Simulation summary

An O atom (bonded to 3 In; 3.77 Å from the defect) at interstitial H (charge -1; as H on metal; nearest metals In at 1.8 Å, Zn at 2.2 Å, In at 2.8 Å, In at 3.2 Å and In at 3.2 Å) in a-InGaZnO (In:Ga:Zn = 10:1:1) was studied in r2SCAN (remark: not checked against measurements; a learned potential made the glass; usually not the lowest form at this charge; includes a lasting rearrangement of the glass; without the cell's charged background, about 0.2 eV higher per unit of positive charge; with the core hole its sign may differ), where its O 1s binding energy shift in the initial-state approximation, relative to the O mean in the pristine film equals -0.45 eV and its O 1s BE shift (initial state only, same atom, defective minus pristine) equals -0.31 eV. An O atom (bonded to 3 Ga; 3.57 Å from the defect) at an O vacancy holding one H (charge -1; as H on metal; the missing O was bonded to 3 Ga; nearest metals Ga at 2.0 Å, Ga at 2.0 Å, Ga at 2.6 Å, Ga at 2.7 Å and Ga at 3.0 Å) in amorphous Ga2O3 was studied in r2SCAN (remark: not checked against measurements; a learned potential made the glass; metals trap two of the electrons; without the cell's charged background, about 0.2 eV higher per unit of positive charge; with the core hole its sign may differ), where its O 1s binding energy shift in the initial-state approximation, relative to the O mean in the pristine film equals -0.19 eV and its O 1s BE shift (initial state only, same atom, defective minus pristine) equals -0.05 eV. Within r2SCAN, an O atom (of a hydroxyl; neighbours Ga at 1.89 Å (which has 4 O), Ga at 2.11 Å (5 O); H at 0.971 Å; 0.97 Å from the defect) at interstitial H (charge +1; as a hydroxyl; nearest metals Ga at 2.4 Å, Ga at 2.5 Å, Ga at 3.2 Å, Ga at 3.2 Å and In at 3.5 Å) in a-InGaZnO (In:Ga:Zn = 2:3:1) (remark: not checked against measurements; a learned potential made the glass; includes a lasting rearrangement of the glass; without the cell's charged background, about 0.2 eV higher per unit of positive charge; with the core hole its sign may differ) is found to have an O 1s binding energy shift in the initial-state approximation, relative to the O mean in the pristine film of 1.02 eV and an O 1s BE shift (initial state only, same atom, defective minus pristine) of 1.03 eV. An O atom (bonded to 2 In and 2 Zn; 3.13 Å from the defect) at interstitial H (charge +1; as a hydroxyl; nearest metals In at 2.5 Å, In at 2.6 Å, Ga at 2.6 Å, Zn at 2.7 Å and In at 2.7 Å) in a-InGaZnO (In:Ga:Zn = 2:1:3) was studied in r2SCAN (remark: not checked against measurements; a learned potential made the glass; without the cell's charged background, about 0.2 eV higher per unit of positive charge; with the core hole its sign may differ), where its O 1s binding energy shift in the initial-state approximation, relative to the O mean in the pristine film equals 0.50 eV and its O 1s BE shift (initial state only, same atom, defective minus pristine) equals 0.16 eV. Within r2SCAN, an O atom (bonded to 1 Ga and 3 Zn; 3.16 Å from the defect) at an O vacancy with one H 2.6 Å away (charge -1; as H on metal; the missing O was bonded to 4 Zn; the metals nearest to the vacant site are Zn at 1.5 Å, Zn at 1.6 Å, Zn at 1.8 Å, Zn at 2.1 Å and Zn at 3.5 Å) in amorphous GaZnO_x (Ga/Zn = 1/2) (remark: not checked against measurements; a learned potential made the glass; metals trap two of the electrons, and in HSE06 such forms are almost never as stable as charge +1; without the cell's charged background, about 0.2 eV higher per unit of positive charge; with the core hole its sign may differ) is found to have an O 1s binding energy shift in the initial-state approximation, relative to the O mean in the pristine film of 0.38 eV and an O 1s BE shift (initial state only, same atom, defective minus pristine) of -0.06 eV. An O atom (bonded to 2 In, 1 Ga and 1 Zn; 2.83 Å from the defect) at an O vacancy holding one H (charge +1; as H on metal; the missing O was bonded to 3 In; nearest metals In at 2.1 Å, In at 2.2 Å, In at 2.9 Å, In at 3.7 Å and In at 3.7 Å) in a-InGaZnO (In:Ga:Zn = 4:1:1) was studied in r2SCAN (remark: not checked against measurements; a learned potential made the glass; without the cell's charged background, about 0.2 eV higher per unit of positive charge; with the core hole its sign may differ), where its O 1s binding energy shift in the initial-state approximation, relative to the O mean in the pristine film equals -0.21 eV and its O 1s BE shift (initial state only, same atom, defective minus pristine) equals -0.13 eV. An O atom (bonded to 2 In and 2 Zn; 3.56 Å from the defect) at an O vacancy holding two H (charge +2; as one H on metal and a hydroxyl; the missing O was bonded to 2 In and 2 Zn; nearest metals Zn at 1.9 Å, In at 2.4 Å, Zn at 2.7 Å, In at 2.7 Å and Zn at 3.1 Å) in amorphous InZnO_x (In/Zn = 1/2) was studied in r2SCAN (remark: not checked against measurements; a learned potential made the glass; without the cell's charged background, about 0.2 eV higher per unit of positive charge; with the core hole its sign may differ), where its O 1s binding energy shift in the initial-state approximation, relative to the O mean in the pristine film equals 0.24 eV and its O 1s BE shift (initial state only, same atom, defective minus pristine) equals 0.29 eV. Within r2SCAN, an O atom (bonded to 1 Ga and 3 Zn; 2.92 Å from the defect) at an O vacancy (charge 0; the missing O was bonded to 2 Ga and 1 Zn; nearest metals Ga at 1.5 Å, Ga at 1.6 Å, Zn at 2.4 Å, Ga at 3.3 Å and Zn at 3.5 Å) in a-InGaZnO (In:Ga:Zn = 1:3:6) (remark: not checked against measurements; a learned potential made the glass; with the core hole its sign may differ) is found to have an O 1s binding energy shift in the initial-state approximation, relative to the O mean in the pristine film of 0.61 eV and an O 1s BE shift (initial state only, same atom, defective minus pristine) of 0.22 eV. An O atom (bonded to 2 In and 1 Ga; 2.89 Å from the defect) at an O vacancy holding two H (charge +2; as one H on metal and a hydroxyl; the missing O was bonded to 3 Ga; nearest metals Ga at 1.8 Å, Ga at 2.3 Å, Ga at 2.7 Å, Ga at 3.0 Å and Ga at 3.0 Å) in amorphous InGaO_x (In/Ga = 1/2) was studied in r2SCAN (remark: not checked against measurements; a learned potential made the glass; without the cell's charged background, about 0.2 eV higher per unit of positive charge; with the core hole its sign may differ), where its O 1s binding energy shift in the initial-state approximation, relative to the O mean in the pristine film equals -0.44 eV and its O 1s BE shift (initial state only, same atom, defective minus pristine) equals 0.04 eV. Within r2SCAN, an O atom (bonded to 1 Ga and 2 Zn; 3.58 Å from the defect) at an O vacancy (charge 0; the missing O was bonded to 3 Ga and 1 Zn; nearest metals Ga at 1.4 Å, Ga at 1.8 Å, Zn at 2.6 Å, Ga at 2.8 Å and Ga at 3.5 Å) in amorphous GaZnO_x (Ga/Zn = 5/1) (remark: not checked against measurements; a learned potential made the glass; includes a lasting rearrangement of the glass; with the core hole its sign may differ) is found to have an O 1s binding energy shift in the initial-state approximation, relative to the O mean in the pristine film of -0.37 eV and an O 1s BE shift (initial state only, same atom, defective minus pristine) of 0.03 eV. Within r2SCAN, an O atom (bonded to 3 In and 2 Zn; 3.41 Å from the defect) at interstitial H (charge +1; as a hydroxyl; nearest metals Zn at 2.4 Å, In at 2.7 Å, In at 2.8 Å, In at 3.0 Å and In at 3.5 Å) in amorphous InZnO_x (In/Zn = 5/1) (remark: not checked against measurements; a learned potential made the glass; without the cell's charged background, about 0.2 eV higher per unit of positive charge; with the core hole its sign may differ) is found to have an O 1s binding energy shift in the initial-state approximation, relative to the O mean in the pristine film of 0.09 eV and an O 1s BE shift (initial state only, same atom, defective minus pristine) of -0.03 eV. An O atom (bonded to 2 Ga and 1 Zn; 3.09 Å from the defect) at an O vacancy (charge 0; the missing O was bonded to 3 Ga; nearest metals Ga at 2.2 Å, Ga at 2.3 Å, Ga at 2.3 Å, Zn at 2.8 Å and Ga at 3.1 Å) in a-InGaZnO (In:Ga:Zn = 1:4:1) was studied in r2SCAN (remark: not checked against measurements; a learned potential made the glass; includes a lasting rearrangement of the glass; with the core hole its sign may differ), where its O 1s binding energy shift in the initial-state approximation, relative to the O mean in the pristine film equals -0.19 eV and its O 1s BE shift (initial state only, same atom, defective minus pristine) equals 0.03 eV.